First-principles data

RhFeS<sub>4</sub> (space group #14), neutral missing S atom (next to 2 Fe, 1 Rh and 1 S), simulation box of 24 atoms by r²SCAN+SOC → density of states within about 0.4 eV of the Fermi energy 0.420 states/eV per atom
PdNb<sub>6</sub>Ta (space group #139) by optB88-vdW → density of states within about 0.4 eV of the Fermi energy 0.943 states/eV per atom
Rh<sub>6</sub>HfSi<sub>4</sub> (space group #187), neutral Rh-on-Si antisite (9-fold site), simulation box of 33 atoms by hybrid DFT (HSE06) → density of states within about 0.4 eV of the Fermi energy 0.382 states/eV per atom
WCr2 (space group Fd-3m) by hybrid DFT (HSE06) → density of states within about 0.4 eV of the Fermi energy 0.803 states/eV per atom